Crystal, Symmetry, System, Theory, Remark, Substitutional energy [eV]
AgO8Pd6Y, Pm-3, "fluorine-on-oxygen substitution, site fraction 1/16", r²SCAN+D3(BJ), doubtful: it includes the strain energy of another functional's geometry, -0.1
ScAs3S6, P21/m, "P substituting for S (site 2 of 6), 1 in 24", HSE06+D3(BJ), doubtful: it includes the strain energy of another functional's geometry, 1.6